DFT results

NaNCO (space group R3m), +0.75% biaxial strain in the (0001) plane by r2SCAN => strain normal to the (0001) plane -0.349 %
InGaSb2 (space group C222, #21) by PBEsol => density of states within about 0.2 eV of the Fermi level 0.384 states/eV per atom, mean Fermi velocity 10.84 10⁵ m/s, shear modulus (Hill average) 16.56 GPa, Young's modulus (Hill average) 45.34 GPa, Drude plasma energy (mean over directions) 7.638 eV, resistivity times mean free path, ρλ (mean over directions) 10.68 10⁻¹⁶ Ω m²